- Cr on Mo's site beside O on S's site in free-standing monolayer 2H-MoS2: HSE06 (remark: a hybrid suits the metal reservoir poorly; not checked against measurements) formation energy when neutral (from bcc Cr, O2 gas, bcc Mo and α-S) 0.82 eV